Calculated properties

With DFT-PBEsol, we obtain for CaCoTeO$_5$ (C2/c) a heat of formation of -1.55 eV atom⁻¹.
With hybrid DFT (HSE06), we obtain for Sc8Si (I4/mmm) a heat of formation of -0.09 eV atom⁻¹.
Calculations on TaRh$_2$ (Cmcm) with DFT (r2SCAN) yield a heat of formation of -0.58 eV atom⁻¹.
Calculations on Y$_2$Ni$_6$Al$_3$Tl (C2/m) with DFT-PBEsol yield a heat of formation of -0.46 eV atom⁻¹.
Calculations on a two-dimensional (2D) nanosheet of CuGeO$_3$ (C2/m) (1 ML) with MACE-MPA-0+D3(BJ) (machine-learned potential) (remark: not the ground state) yield a heat of formation of -1.24 eV atom⁻¹.
Calculations on ScHfAu4 (P4/mmm) with DFT-PBEsol yield a heat of formation of -0.75 eV atom⁻¹.
With MS-B86bl, we obtain for Cu2Al (P-3m1) (remark: doubtful: it includes the strain energy of another functional's geometry) a heat of formation of -0.24 eV atom⁻¹. As measured, Cu2Al (phase not stated) has a formation enthalpy of -16.5 kcal/mol (298 K).
With DFT-PBEsol, we obtain for BaNbRhO$_6$ (P312) a heat of formation of -2.01 eV atom⁻¹.
Calculations on ZrSnS$_4$ (P2$_1$) with DFT-PBEsol yield a heat of formation of -0.90 eV atom⁻¹.
With hybrid DFT (HSE06), we obtain for SrSeO$_4$ (I4$_1$/a) a heat of formation of -1.76 eV atom⁻¹. When SrSeO4 (P21/c) is measured, the formation enthalpy is -1143 kJ/mol (298 K).
Calculations on TiCuAl (P-6m2) with PET-OMat-S (machine-learned potential) yield a heat of formation of -0.29 eV atom⁻¹.
Calculations on AgCd$_2$AlTe$_4$ (I-42m) with DFT (LDA) yield a heat of formation of -0.33 eV atom⁻¹.
With PET-OMat-S (machine-learned potential), we obtain for Rh$_2$CoNi$_5$Ag$_4$ (P1) a heat of formation of 0.20 eV atom⁻¹.
With GAM, we obtain for Au$_4$Cu$_2$ZrPbTe$_8$ (Amm2) (remark: doubtful: it includes the strain energy of another functional's geometry) a heat of formation of 0.00 eV atom⁻¹.
With SCAN+rVV10, we obtain for Nb$_4$Te$_3$SeS$_4$ (Pm) (remark: doubtful: it includes the strain energy of another functional's geometry) a heat of formation of -0.87 eV atom⁻¹.
With DFT-PBEsol, we obtain for TiSiC2 (P-4m2) a heat of formation of -0.11 eV atom⁻¹.